DFT results

According to HSE06, Cu4Cd2HfSnS8 [Amm2] has an avg. distance from Hf to its 4 NNs of 2.396 Å.